Computed values

[DFT-PBEsol] Al2PAs [R3m], (11-20) surface, 9.9 Å film: surface energy = 0.88 J/m²
[revPBE+D3(BJ)] InS, sheet: ionization energy = 6.29 eV